r2SCAN on r2SCAN+rVV10 geometries gives an N atom (in C7H20NSi, which has no bond to the surface; bonded to H, 2 C and Si) of reacted SiMe3(NEt2) (turned into C7H20NSi (with H from the slab, with no bond to the surface)) on Ru(0001), with a full layer of H in fcc hollows (coverage 0.99 per nm²) (remark: other products may be lower; the hole is probably overscreened in this small cell; a charge-transfer final state, so the main line may lie higher) a Bader charge on N in the core-hole state, including the charge of the hole of -1.32 e and an adsorbate Bader electron gain in the core-hole state (overstates charge transfer) of 0.46.
r2SCAN predicts that the Nb_{Zr}–C_{O} pair in monoclinic zirconium oxide [P2₁/c, monoclinic] (charge -1, at a 4-fold site of O, C1 symmetry, local vibrational mode: the only one, mainly a stretch of Nb-C) (remark: its lab check passed, but had no case like this) has a change in harmonic wavenumber when the defect's carbon-12 atom is replaced by carbon-13 of -27.9 1/cm.
RPBE gives the Ni vacancy on Ni-terminated δ-Ni2Si(100) (unreconstructed, termination with the lowest surface energy) (remark: not checked against measurements) an effective formation energy E_f,eff at T = 300 °C, referenced to the stoichiometric bulk of 0.16 eV.
r2SCAN + SOC gives LaPt [Cmcm] (remark: not checked against measurements) a Sharvin conductance per unit area through the (111) plane of 0.676 ×10¹⁵ S/m² and a direction-averaged specific Sharvin conductance of 0.605 ×10¹⁵ S/m².
r2SCAN ΔSCF predicts that a Nb_{Ga} center in indium gallium zinc oxide (InGaZnO₄) [P2/m, monoclinic] (Ga and Zn ordered in rows, charge +2, atom: Zn with 4 O at 1.93 to 2.05 Å, 3.3 Å from the defect) (remark: such values missed their lab check, which had only other elements) has a binding-energy shift of the Zn 2p photoemission peak from its position in the defect-free material of 0.88 eV, a Zn 2p initial-state CLS vs. defect-free bulk of 0.93 eV and a screening contribution to the Zn 2p binding-energy shift with respect to the pristine crystal of -0.05 eV.
ωB97M-V//r2SCAN+rVV10 gives an inhibitor layer of phenylphosphonic acid (bound by PhPO3H2 + OH* → PC6H5O3* + H* + H2O) on amorphous HfO₂ surface with an OH density of 6.7 nm⁻² (simulation cell cross-section 1.19 nm²) (remark: r2SCAN+rVV10 missed its lab check on layers' densities and losses; one patch of a glass that a learned potential made; the first product reacted further) an areal density at saturation (limit: no sites left, or further molecules bound more than 1.0 eV less strongly than the first) of 3.3 molecules per nm².
r2SCAN+rVV10 predicts that the reaction O-[C4H12NSi]* + RuCp2 → O-Ru(C5H5)* + [C4H12NSi]C5H5 (RuCp2 = bis(cyclopentadienyl)ruthenium) at a full inhibitor layer of bis(dimethylamino)dimethylsilane (bound by SiMe2(NMe2)2 + H* → SiC4H12N* + C2H7N; 2.1 per nm²), less one molecule per cell, on amorphous SiO₂ surface with an OH density of 4.1 nm⁻² (simulation cell cross-section 1.45 nm²) (remark: not checked against measurements; a higher saddle may lie on the way; from a constrained structure, not a true saddle; one patch of a glass that a learned potential made; the reference layer relaxed to a lower form; the slab has a lower form) has an ETS relative to the separated reactants of 3.00 eV and an energy barrier with respect to the adsorbed state of 3.69 eV.
transition-state theory on r2SCAN+rVV10 gives the reaction MoCl5 → MoCl4* + Cl* at a full inhibitor layer of aniline (bound by aniline → C6H6N* + ½ H2; 2.6 per nm²), less one molecule per cell, on bare molybdenum(110) (supercell area 1.54 nm², p_gas = 10 Pa) (remark: not checked against measurements; an upper limit; with estimated vibrations) a log10 of the net rate per site in s⁻¹ at 250 °C, ignoring competing reactions of 4.1, a log10 of the net rate per site in s⁻¹ at 400 °C, ignoring competing reactions of 4.1 and a log10 of the net rate per site in s⁻¹ at 550 °C, ignoring competing reactions of 4.0.
RPBE//rev-vdW-DF2 gives the reaction Mo(N(CH3)2)(NH2)* → Mo(N(CH3)2)* + NH2* on Mo/N-terminated β-Mo2N(001) an activation energy (Ea) relative to the adsorbed reactant state of 1.12 eV.
r2SCAN+rVV10 predicts that an unsupported (1̄01) nanosheet comprising 6 cationic layers of m-Hf₀.₅Zr₀.₅O₂ (P21/c) (Hf/Zr/Hf/Zr plane sequence, bare faces) (remark: not checked against measurements; the k-mesh can miss a band edge) has an electron affinity from the bulk CBM, averaged over both surfaces of 2.53 eV.
ωB97X-D3(BJ) gives gaseous GaCl3(SMe2)⁻ (doublet, in loosely held pieces, anion of: trichloro(dimethyl sulfide)gallium) a shortest gallium–chlorine distance of 2.253 Å and a distance between Ga and S of 5.311 Å.
transition-state theory on r2SCAN+rVV10 gives the reaction Ru(EtCp)(NC4H4) → C11H12NRu* + H* (by C-H scission; Ru(EtCp)(NC4H4) = (ethylcyclopentadienyl)(pyrrolyl)ruthenium) on clean C54-TiSi₂(001) surface (supercell area 1.57 nm², p_gas = 10 Pa) (remark: this method missed its lab check on sticking probabilities; the adsorbed molecule has a nearly broken bond; the slab has a lower form) an Arrhenius activation energy of the surface reaction starting from the adsorbed state at 250 °C of 0.86 eV, a log₁₀ of the Arrhenius prefactor for the surface reaction starting from the adsorbed state, in s⁻¹, at 250 °C of 12.7 and a log10[k(250 °C)/s⁻¹] for the adsorbed precursor state reacting of 4.5.